First-principles data

According to r²SCAN+rVV10, PdSeO3 (P21/m) (-1.6% biaxial strain parallel to (001)) (remark: without LO-TO splitting) has a top zone-centre optical mode of 775 cm⁻¹.

According to DFT (PBEsol), TiCuAl2 (P4mm) has a near-Fermi-level density of states (DOS, window half-width ≈ 0.2 eV) of 0.668 states/eV per atom, a Fermi velocity averaged over the Fermi surface of 3.757 10⁵ m/s, a modulus of rigidity (Hill average) of 47.86 GPa, a Young's modulus (Voigt–Reuss–Hill average) of 126.4 GPa, an elastic constant C11 of 159.9 GPa and an elastic constant C12 of 91.43 GPa.

Experiment gives unstrained Fe3Pt (Cu3Au (L1_2) type, ordered, Pm-3m) a saturation moment per atom of 2.2 μB (extrapolated to 0 K, magnetization). At the TM level, L12-ordered Fe3Pt (+2.4% biaxial strain parallel to (110)) shows a magnetization M of 2.19 μB per atom.

According to HSE06 hybrid DFT, B2NP (I-42d) has a calculated minimum vertical band gap of 3.350 eV.